Computed values

r²SCAN run on chromium iron boride CrFeB (space group P-62m) finished: net spin moment = 0.00 μ_B/atom
r²SCAN run on Mg5SnO4(BO3)2 (space group C2/m) finished: average atomic basin volume of magnesium from Bader analysis = 4.6 Å3, average atomic basin volume of tin from Bader analysis = 9.7 Å3, average atomic basin volume of boron from Bader analysis = 1.6 Å3, average atomic basin volume of oxygen from Bader analysis = 14.1 Å3